First-principles data

[HSE06-D3(BJ)//r²SCAN+rVV10 with a ωB97M-V cluster correction] β-Si3N4(0001) with 6.0 NH2 and 6.0 NH per nm², reaction N-H* + Al(OiPr)3 → N-Al(OiPr)2* + iPrOH (first ligand exchange), 1.50 nm² cell (remark: not checked against measurements): reactant adsorption energy (negative if bound) = -2.40 eV, reaction energy with reactants and products at infinite separation = -0.13 eV, ΔE_rxn from separated reactants to products still adsorbed on the surface = -1.66 eV, desorption energy of the gas-phase product = 1.53 eV
[RPBE//r²SCAN+rVV10] LiF(100), ligand transfer F* + NbCl5 → Cl* + NbFCl4, which hands Cl to a top Li atom (originally bonded to 5 F), 1.18 nm² cell (remark: not checked against measurements): adsorption energy before reaction (negative if bound) = 0.04 eV, ΔE (separated reactants → separated products) = 0.19 eV, reaction energy to the adsorbed products, referenced to the separated reactants, excluding desorption = 0.48 eV, product desorption energy = -0.29 eV
[rev-vdW-DF2//r²SCAN+rVV10] (100)-(2×1) Si0.5Ge0.5 with one Cl on each dimer atom, etch step (*GeCl)(*Si)2SiCl + Cl(g) → (*Si)2SiCl2 + *GeCl• (Cl• breaking the Si-Ge dimer bond, from the Si side), Si site with starting neighbours Cl 2.05 Å, Si 2.35 Å, Si 2.36 Å, Ge 2.47 Å, cell area 1.22 nm² (remark: not checked against measurements; one random arrangement of the alloy; without the halogen atom's spin-orbit coupling): adsorption energy before reaction (negative if bound) = -0.36 eV, ΔE_rxn (separated reactants → product) = -1.90 eV
[HSE06-D3(BJ)//r²SCAN+rVV10] unpassivated clean GaAs(110) surface, reaction Zn(CH3)2(g) → ZnCH3* + CH3* (dissociative adsorption; ZnCH3 goes to the As atom and CH3 to the Ga atom) at two top atoms that face each other across a trough (bare Ga and bare As), A = 1.35 nm² per surface cell (remark: not checked against measurements): adsorption energy before reaction (negative if bound) = -0.82 eV, reaction energy ΔE, separated reactants → product = -1.04 eV
[r²SCAN+rVV10] AlN(10-10) surface terminated by one OH per top-layer Al and one H per top-layer N, reaction O-H* + Si2Cl6 → O-Si(SiCl3)Cl2* + HCl (first ligand exchange; SiCl3 = trichlorosilyl), A = 0.93 nm² per surface cell (remark: not checked against measurements): adsorption energy before reaction (negative if bound) = -0.67 eV, energy of the separated products relative to the separated reactants = -0.83 eV, reaction energy ΔE, separated reactants → separated products, at the most favorable site found = -0.96 eV, reaction energy to the adsorbed product state, referenced to the separated reactants, before desorption = -1.02 eV, desorption energy of the gaseous product = 0.19 eV
[rev-vdW-DF2//r²SCAN+rVV10] Ge(111) covered by 1 ML Br (one per top Ge atom), etch step (*Ge)3GeBr + HF(g) → (*Ge)3GeF + HBr(g) (HF replacing Br), surface area of 1.25 nm² per cell (remark: not checked against measurements): adsorption energy before reaction (negative if bound) = -0.17 eV, ΔE (separated reactants → separated products) = 0.48 eV, reaction energy to the adsorbed products, referenced to the separated reactants, excluding desorption = 0.23 eV, product desorption energy = 0.26 eV
[rev-vdW-DF2//r²SCAN+rVV10] silicon (100)-(2×1) surface whose dimers each carry one NH2 and one H, with NH2 always on the same side of the row, etch step (*Si)2(*SiH)Si(NH2) + HBr(g) → (*Si)(*SiH)SiBr(NH2) + *SiH (HBr breaking the Si-Si back bond), simulation cell of 1.18 nm² (remark: not checked against measurements; a proton is already shared or passed in the adsorbed state): reactant adsorption energy (negative if bound) = -1.06 eV
[r²SCAN+rVV10] α-cristobalite SiO2(101) with 4.9 OCH3 per nm², etch step (*O)3Si(OCH3) + H2O(g) → (*O)2Si(OCH3)(OH) + *OH (H2O breaking the Si-O back bond), simulation cell of 1.63 nm² (remark: not checked against measurements): reactant adsorption energy (negative if bound) = -0.49 eV, ΔE (separated reactants → product) = 0.17 eV, reaction energy ΔE at the best site identified (product minus isolated reactants) = 0.01 eV
[HSE06-D3(BJ)//r²SCAN+rVV10] hydroxylated α-Al2O3(0001) (15.3 bridging OH nm⁻²), reaction O-Al(iBu)2* + H2O → O-Al(iBu)(OH)* + isobutane (co-reactant's ligand exchange; following O-H* + Al(iBu)3 → O-Al(iBu)2* + isobutane; the grafted Al is bonded to one O and one OH of the surface), in-plane supercell area of 1.37 nm² (remark: not checked against measurements): reactant adsorption energy (negative if bound) = -0.68 eV, reaction energy with reactants and products at infinite separation = -1.60 eV, ΔE_rxn from separated reactants to products still adsorbed on the surface = -2.07 eV, desorption energy of the gas-phase product = 0.47 eV
[r²SCAN+rVV10] hydroxylated hexagonal La2O3(0001) at a coverage of 10.0 OH per nm², reaction O-AlMeCl* + H2O → O-AlCl(OH)* + CH4 (co-reactant's ligand exchange; following O-H* + AlMe2Cl → O-AlMeCl* + CH4; the grafted Al is bonded to one O and one OH of the surface), A = 1.20 nm² per surface cell (remark: not checked against measurements): adsorption energy before reaction (negative if bound) = -0.92 eV, energy of the separated products relative to the separated reactants = -1.55 eV, reaction energy ΔE, separated reactants → separated products, at the most favorable site found = -1.61 eV, reaction energy to the adsorbed product state, referenced to the separated reactants, before desorption = -1.72 eV, desorption energy of the gaseous product = 0.17 eV
[r²SCAN+rVV10] bare wurtzite ZnO(10-10), ligand transfer O* + PF5 → O-PF4* + F*, which hands F to a top Zn atom (originally bonded to 3 O), 1.34 nm² cell (remark: not checked against measurements): adsorption energy before reaction (negative if bound) = -2.02 eV, ΔE_rxn (separated reactants → product) = -1.92 eV
[ωB97M-V//r²SCAN+rVV10] clean monoclinic HfO2(001) surface, etch step *HfF2 + HF(g) → *HfF2-F + H (on 1 O), where F is shared with Hf (HF splitting its H-F bond; once the site has reacted with 2 HF), surface area of 1.06 nm² per cell (remark: not checked against measurements; the surface is metastable, as it has a lower form): adsorption energy before reaction (negative if bound) = -0.61 eV
[rev-vdW-DF2//r²SCAN+rVV10] 4H-SiC(0001), with one H on each top Si atom, reaction Si-H* + AlMe3 → Si-AlMe2* + CH4 (ligand exchange on a hydrogen-ended surface), 0.98 nm² cell (remark: not checked against measurements; on the hexagonally stacked one of this polytype's two terraces): reactant adsorption energy (negative if bound) = -0.39 eV, reaction energy with reactants and products at infinite separation = -0.34 eV, ΔE_rxn from separated reactants to products still adsorbed on the surface = -0.48 eV, desorption energy of the gas-phase product = 0.13 eV
[ωB97M-V//r²SCAN+rVV10] clean GaSb(110), reaction AsH2C(CH3)3(g) → AsH2* + C(CH3)3* (dissociative adsorption; AsH2 goes to the Ga atom and C(CH3)3 to the Sb atom) at two bonded surface atoms (bare Ga and bare Sb), 1.58 nm² cell (remark: not checked against measurements): adsorption energy before reaction (negative if bound) = -1.04 eV, reaction energy ΔE, separated reactants → product = -1.09 eV
[r²SCAN+rVV10] amorphous InGaZnO4 surface with 6.9 OH groups per square nanometer, reaction O-H* + Sn(tBu)(NMe2)3 → O-Sn(tBu)(NMe2)2* + HNMe2 (first ligand exchange), in-plane supercell area of 1.16 nm² (remark: not checked against measurements; one patch of a glass that a learned potential made): reactant adsorption energy (negative if bound) = -1.98 eV, reaction energy with reactants and products at infinite separation = -1.82 eV, ΔE_rxn (separated reactants → separated products, best site found) = -2.28 eV, ΔE_rxn from separated reactants to products still adsorbed on the surface = -2.40 eV, desorption energy of the gas-phase product = 0.58 eV